Calculated properties

We ran HSE06 ΔSCF on r2SCAN geometries on an In atom (with a share of the trapped electrons; neighbours O at 2.11, 2.15, 2.20 and 2.24 Å; nearest metal Ga at 2.88 Å; 1.74 Å from the defect) at an O vacancy (charge 0; the missing O was bonded to 2 In and 1 Ga; nearest metals Ga at 1.4 Å, In at 1.7 Å, In at 2.3 Å, Ga at 3.3 Å and Zn at 3.8 Å) in low-density amorphous InGaZnO$_4$ (4.75 g/cm³) (remark: not checked against measurements; a learned potential made the glass) and found that its XPS chemical shift ΔE$_b$ of the In 3d level relative to its mean in the defect-free film is -0.37 eV.

We ran HSE06 ΔSCF on r2SCAN geometries on a V$_{\mathrm{Ga}}$ center in CuAu-type In$_{0.5}$Ga$_{0.5}$As (In and Ga in alternate (001) planes (the real alloy is mostly random), charge -3, atom: In with 4 As at 2.59 to 2.66 Å, 4.1 Å from the defect) (remark: such values missed their lab check, which had only other elements; one k-point can split like atoms by about 0.3 eV) and found that its ΔBE(In 3d) vs. defect-free bulk is -0.76 eV.

We ran r2SCAN ΔSCF on an In atom (with a share of the trapped electrons; neighbours O at 2.18, 2.23, 2.25 and 2.60 Å; nearest metal In at 3.07 Å; 1.58 Å from the defect) at an O vacancy holding one H (charge -1; as H on metal; the missing O was bonded to 2 In and 1 Zn; nearest metals In at 1.6 Å, In at 1.8 Å, Zn at 2.3 Å, In at 3.2 Å and In at 3.3 Å) in In-Zn-O in the amorphous phase (In:Zn at. ratio 1:1) (remark: not checked against measurements; a learned potential made the glass; the structure isn't a minimum in HSE06; it may ionize in a larger cell; metals trap two of the electrons, and in HSE06 such forms are almost never as stable as charge +1; without the cell's charged background, about 0.2 eV higher per unit of positive charge) and found that its XPS chemical shift ΔE$_b$ of the In 3d level relative to its mean in the defect-free film is -0.26 eV.

When a Pt$_{\mathrm{In}}$ center in cubic In$_2$O$_3$ (charge +1, on the In site with 6 O at 2.18 Å, atom: In with 6 O at 2.12 to 2.22 Å, 3.8 Å from the defect) is calculated with PBEsol ΔSCF on r2SCAN geometries (remark: such values missed their lab check, which had only other elements), the In 3d binding energy shift with respect to the corresponding site in the pristine bulk is 0.34 eV and the In 3d core-level binding energy shift relative to the average over In sites in the perfect crystal is 0.35 eV.

When an In atom (with a share of the trapped electrons; neighbours O at 2.16, 2.16 and 2.28 Å; nearest metal Zn at 2.73 Å; 3.01 Å from the defect) at interstitial H (charge -1; as a hydroxyl; nearest metals In at 2.6 Å, Zn at 2.7 Å, In at 2.8 Å, Zn at 2.8 Å and Zn at 2.9 Å) in In-Zn-O in the amorphous phase (In:Zn at. ratio 1:2) is calculated with r2SCAN ΔSCF (remark: not checked against measurements; a learned potential made the glass; metals trap two of the electrons, and in HSE06 such forms are almost never as stable as charge +1; includes a lasting rearrangement of the glass; without the cell's charged background, about 0.2 eV higher per unit of positive charge), the XPS chemical shift ΔE$_b$ of the In 3d level relative to its mean in the defect-free film is 0.26 eV.

We ran r2SCAN ΔSCF on HSE06 geometries on an In atom (bonded to 5 O at 2.10 to 2.21 Å; 6.6 Å into the amorphous InGaZnO4 from the interface) in a stack of a-Al$_2$O$_3$ on a-InGaZnO$_4$ (remark: atoms' shifts narrowly missed their lab check; one small model of the interface) and found that its In 3d XPS peak shift towards higher binding energy from the average position inside the amorphous InGaZnO$_4$ is -0.18 eV.

When an In atom (with a share of the trapped electrons; neighbours O at 2.10, 2.14, 2.39 and 2.49 Å; nearest metal Ga at 2.75 Å; 1.9 Å from the defect) at an O vacancy (charge 0; the missing O was bonded to 2 In and 1 Ga; nearest metals Ga at 1.6 Å, In at 1.9 Å, In at 2.4 Å, Ga at 3.0 Å and Ga at 3.4 Å) in amorphous In-Ga oxide (In:Ga = 1:2) is calculated with r2SCAN ΔSCF (remark: not checked against measurements; a learned potential made the glass), the XPS chemical shift ΔE$_b$ of the In 3d level relative to its mean in the defect-free film is -0.30 eV.

When an In atom (with a share of the trapped electrons; neighbours O at 2.07, 2.09 and 2.20 Å; nearest metal In at 2.71 Å; 3.1 Å from the defect) at an O vacancy holding one H (charge -1; as H on metal; the missing O was bonded to 3 In and 1 Ga; nearest metals In at 2.0 Å, Ga at 2.1 Å, In at 2.5 Å, In at 3.3 Å and In at 3.6 Å) in In-Ga-O in the amorphous phase (In:Ga at. ratio 3:1) is calculated with LAK ΔSCF on r2SCAN geometries (remark: not checked against measurements; a learned potential made the glass; it may ionize in a larger cell; metals trap two of the electrons, and in HSE06 such forms are almost never as stable as charge +1; includes a lasting rearrangement of the glass; without the cell's charged background, about 0.2 eV higher per unit of positive charge), the XPS chemical shift ΔE$_b$ of the In 3d level relative to its mean in the defect-free film is -0.77 eV.

When an In atom (neighbours O at 2.07, 2.22, 2.26, 2.29 and 2.30 Å; H at 1.81 Å; nearest metal In at 3.14 Å; 1.81 Å from the defect) at an O vacancy holding two H (charge 0; as two H on metals; the missing O was bonded to 4 In; nearest metals In at 2.1 Å, In at 2.2 Å, In at 2.3 Å, In at 2.3 Å and In at 3.4 Å) in amorphous In-Ga-Zn-O (In:Ga:Zn = 10:1:1) is calculated with LAK ΔSCF on r2SCAN geometries (remark: not checked against measurements; a learned potential made the glass), the XPS chemical shift ΔE$_b$ of the In 3d level relative to its mean in the defect-free film is 0.18 eV.

We ran LAK ΔSCF on r2SCAN geometries on an In atom (neighbours O at 2.12, 2.14, 2.15 and 2.15 Å; H at 1.81 Å; nearest metal In at 3.17 Å; 1.81 Å from the defect) at interstitial H (charge -1; as H on metal; nearest metals In at 1.8 Å, In at 2.0 Å, In at 2.4 Å, In at 3.2 Å and In at 3.6 Å) in amorphous In-Ga-Zn-O (In:Ga:Zn = 4:1:1) (remark: not checked against measurements; a learned potential made the glass; the structure isn't a minimum in HSE06; usually not the lowest form at this charge; includes a lasting rearrangement of the glass; without the cell's charged background, about 0.2 eV higher per unit of positive charge) and found that its XPS chemical shift ΔE$_b$ of the In 3d level relative to its mean in the defect-free film is 0.19 eV.

We ran r2SCAN ΔSCF on an In atom (with a share of the trapped electrons; neighbours O at 2.08, 2.10 and 2.12 Å; nearest metal In at 2.90 Å; 3.64 Å from the defect) at interstitial H (charge -1; as a hydroxyl; nearest metals Ga at 2.3 Å, In at 2.6 Å, Ga at 2.7 Å, In at 3.0 Å and Ga at 3.5 Å) in In-Ga-O in the amorphous phase (In:Ga at. ratio 2:1) (remark: not checked against measurements; a learned potential made the glass; it may ionize in a larger cell; metals trap two of the electrons, and in HSE06 such forms are almost never as stable as charge +1; includes a lasting rearrangement of the glass; without the cell's charged background, about 0.2 eV higher per unit of positive charge) and found that its XPS chemical shift ΔE$_b$ of the In 3d level relative to its mean in the defect-free film is -0.97 eV.

When an In atom (with a share of the trapped electrons; neighbours O at 2.15, 2.18 and 2.18 Å; nearest metal In at 3.07 Å; 2.86 Å from the defect) at interstitial H (charge -1; as a hydroxyl; nearest metals Zn at 2.4 Å, Zn at 2.5 Å, In at 2.5 Å, Zn at 2.5 Å and In at 2.9 Å) in amorphous In-Ga-Zn-O (In:Ga:Zn = 5:1:6) is calculated with LAK ΔSCF on r2SCAN geometries (remark: not checked against measurements; a learned potential made the glass; metals trap two of the electrons, and in HSE06 such forms are almost never as stable as charge +1; includes a lasting rearrangement of the glass; without the cell's charged background, about 0.2 eV higher per unit of positive charge), the XPS chemical shift ΔE$_b$ of the In 3d level relative to its mean in the defect-free film is -0.41 eV.

When an In atom (with a share of the trapped electrons; neighbours O at 2.20, 2.21, 2.27, 2.30 and 2.32 Å; nearest metal Zn at 2.91 Å; 2.67 Å from the defect) at interstitial H (charge -1; as a hydroxyl; nearest metals Zn at 2.3 Å, Zn at 2.5 Å, In at 2.7 Å, In at 2.9 Å and In at 2.9 Å) in amorphous In-Zn oxide (In:Zn = 2:1) is calculated with r2SCAN ΔSCF (remark: not checked against measurements; a learned potential made the glass; it may ionize in a larger cell; metals trap two of the electrons, and in HSE06 such forms are almost never as stable as charge +1; includes a lasting rearrangement of the glass; without the cell's charged background, about 0.2 eV higher per unit of positive charge), the XPS chemical shift ΔE$_b$ of the In 3d level relative to its mean in the defect-free film is -0.71 eV.

We ran LAK ΔSCF on r2SCAN geometries on a metal with a share of the trapped electrons at an O vacancy (charge 0) in amorphous In-Ga-Zn-O (In:Ga:Zn = 1:1:2) (remark: not checked against measurements; a learned potential made the glass; some sites may ionize in a larger cell; some sites aren't minima in HSE06; some sites include a lasting rearrangement of the glass) and found that its mean In 3d core-level binding-energy shift over 12 In sites (relative to the In mean in the defect-free film) is -0.31 eV, its In 3d XPS binding-energy shift from the element's average in the defect-free film (lowest of 12 sites occupied by In) is -0.82 eV, its maximum ΔE$_B$(In 3d) over 12 In-occupied sites, referenced to the mean for In in the defect-free film is -0.10 eV and its 1σ width of the In 3d core-level shift (CLS) distribution for the 12 sites where that species is In is 0.23 eV.

When an In atom (with a share of the trapped electrons; neighbours O at 2.16, 2.18, 2.25 and 2.38 Å; nearest metal Zn at 2.70 Å; 5.1 Å from the defect) at interstitial H (charge -1; as a hydroxyl; nearest metals In at 2.4 Å, In at 2.5 Å, Ga at 2.9 Å, Ga at 2.9 Å and In at 3.1 Å) in amorphous In-Ga-Zn oxide (In:Ga:Zn = 4:2:3) is calculated with HSE06 ΔSCF on r2SCAN geometries (remark: not checked against measurements; a learned potential made the glass; it may ionize in a larger cell; metals trap two of the electrons, and in HSE06 such forms are almost never as stable as charge +1; includes a lasting rearrangement of the glass; without the cell's charged background, about 0.2 eV higher per unit of positive charge), the XPS chemical shift ΔE$_b$ of the In 3d level relative to its mean in the defect-free film is -0.94 eV.

We ran LAK ΔSCF on r2SCAN geometries on an In atom (neighbours O at 2.01, 2.06, 2.11 and 2.15 Å; nearest metal Ga at 3.27 Å; 3.5 Å from the defect) at interstitial H (charge +1; as a hydroxyl; nearest metals Ga at 2.4 Å, Ga at 2.7 Å, In at 2.8 Å, Ga at 3.1 Å and Ga at 3.4 Å) in amorphous In-Ga-Zn oxide (In:Ga:Zn = 3:2:1) (remark: not checked against measurements; a learned potential made the glass; without the cell's charged background, about 0.2 eV higher per unit of positive charge) and found that its XPS chemical shift ΔE$_b$ of the In 3d level relative to its mean in the defect-free film is 0.67 eV.

We ran LAK ΔSCF on r2SCAN geometries on an In atom (neighbours O at 2.02, 2.09, 2.14 and 2.21 Å; H at 1.81 Å; nearest metal Zn at 3.01 Å; 1.81 Å from the defect) at an O vacancy holding two H (charge +2; as one H on metal and a hydroxyl; the missing O was bonded to 4 In; nearest metals In at 2.0 Å, In at 2.2 Å, In at 2.3 Å, In at 2.5 Å and Ga at 3.5 Å) in amorphous In-Ga-Zn-O (In:Ga:Zn = 3:1:2) (remark: not checked against measurements; a learned potential made the glass; includes a lasting rearrangement of the glass; without the cell's charged background, about 0.2 eV higher per unit of positive charge) and found that its XPS chemical shift ΔE$_b$ of the In 3d level relative to its mean in the defect-free film is 0.16 eV.

When an In atom (neighbours O at 2.09, 2.10, 2.11, 2.28 and 2.36 Å; nearest metal Ga at 2.81 Å; 2.66 Å from the defect) at interstitial H (charge +1; as a hydroxyl; nearest metals In at 2.7 Å, In at 2.7 Å, Ga at 2.8 Å, In at 2.8 Å and In at 2.9 Å) in In-Ga-O in the amorphous phase (In:Ga at. ratio 1:1) is calculated with LAK ΔSCF on r2SCAN geometries (remark: not checked against measurements; a learned potential made the glass; includes a lasting rearrangement of the glass; without the cell's charged background, about 0.2 eV higher per unit of positive charge), the XPS chemical shift ΔE$_b$ of the In 3d level relative to its mean in the defect-free film is 0.44 eV.

When an In atom (with a share of the trapped electrons; neighbours O at 2.17, 2.17 and 2.43 Å; nearest metal Zn at 2.70 Å; 1.08 Å from the defect) at an O vacancy (charge 0; the missing O was bonded to 1 In, 1 Ga and 1 Zn; nearest metals In at 1.1 Å, Zn at 1.8 Å, Ga at 2.9 Å, Zn at 3.1 Å and Zn at 3.3 Å) in amorphous In-Ga-Zn-O (In:Ga:Zn = 1:1:4) is calculated with LAK ΔSCF on r2SCAN geometries (remark: not checked against measurements; a learned potential made the glass), the XPS chemical shift ΔE$_b$ of the In 3d level relative to its mean in the defect-free film is 0.25 eV.

When an In atom (with a share of the trapped electrons; neighbours O at 2.10, 2.18, 2.35 and 2.52 Å; nearest metal Ga at 2.77 Å; 2.86 Å from the defect) at interstitial H (charge -1; as a hydroxyl; nearest metals Ga at 2.4 Å, Zn at 2.6 Å, Ga at 2.6 Å, Ga at 2.6 Å and In at 2.9 Å) in amorphous In-Ga-Zn-O (In:Ga:Zn = 2:1:1) is calculated with r2SCAN ΔSCF (remark: not checked against measurements; a learned potential made the glass; the structure isn't a minimum in HSE06; metals trap two of the electrons, and in HSE06 such forms are almost never as stable as charge +1; includes a lasting rearrangement of the glass; without the cell's charged background, about 0.2 eV higher per unit of positive charge), the XPS chemical shift ΔE$_b$ of the In 3d level relative to its mean in the defect-free film is 0.18 eV.

When an In atom (neighbours O at 2.07, 2.07, 2.13, 2.18 and 2.20 Å; nearest metal Zn at 3.08 Å) in amorphous In-Ga-Zn-O (In:Ga:Zn = 2:1:2) (pristine structure from quench run 4) is calculated with r2SCAN ΔSCF (remark: not checked against measurements; a learned potential made the glass), the XPS chemical shift ΔE$_b$ of the In 3d level relative to its mean in the defect-free film is 0.21 eV.

We ran r2SCAN ΔSCF on an In atom (neighbours O at 2.06, 2.07, 2.17 and 2.29 Å; H at 1.77 Å; nearest metal Ga at 3.07 Å; 1.77 Å from the defect) at an O vacancy holding two H (charge 0; as two H on metals; the missing O was bonded to 3 In; nearest metals In at 2.1 Å, In at 2.1 Å, In at 2.1 Å, Ga at 3.2 Å and Zn at 3.7 Å) in amorphous In-Ga-Zn-O (In:Ga:Zn = 1:2:1) (remark: not checked against measurements; a learned potential made the glass) and found that its XPS chemical shift ΔE$_b$ of the In 3d level relative to its mean in the defect-free film is 0.15 eV.